Compound, Space group, System, Functional, Remark, Result
Sc2O2ClBr, Pmm2, "freestanding sheet, 3 layers", r²SCAN+D3(BJ), -, directionally averaged hole effective mass (harmonic mean) 1.148 mₑ
Hf2S3Se, Pm, "freestanding sheet, 1 layer", MGGAC, -, directionally averaged hole effective mass (harmonic mean) 0.274 mₑ
PtAsN, P213, -, TASK, -, directionally averaged hole effective mass (harmonic mean) 0.382 mₑ
CsKTi2O12I2, C2, -, DFT (PBEsol), doubtful, directionally averaged hole effective mass (harmonic mean) 3.612 mₑ
HfSSe, C2/m, "freestanding sheet, 3 layers", mTASK, -, directionally averaged hole effective mass (harmonic mean) 0.242 mₑ
MgZnHf4O10, Amm2, -, DFT (r2SCAN), doubtful, directionally averaged hole effective mass (harmonic mean) 1.135 mₑ
Fr4Na3LiTe4, I-42m, -, DFT (PBEsol), -, directionally averaged hole effective mass (harmonic mean) 0.790 mₑ; ΔH_mix relative to FrNaTe (P4/nmm) and FrLiTe (P4/nmm) 7.963 meV per atom
Mg2CdZnO4, I-42m, -, optB86b-vdW, -, directionally averaged hole effective mass (harmonic mean) 0.733 mₑ
LaPtSbO6, P312, -, DFT (PBEsol), doubtful, directionally averaged hole effective mass (harmonic mean) 2.321 mₑ
PtGaS, P21, -, r²SCAN+SOC, -, directionally averaged hole effective mass (harmonic mean) 0.289 mₑ
HgTeCl, P-1, "sheet, 1 layer", mBEEF, -, directionally averaged hole effective mass (harmonic mean) 0.241 mₑ
RhGaSe3, P21/m, -, r²SCAN+D3(BJ), -, directionally averaged hole effective mass (harmonic mean) 0.765 mₑ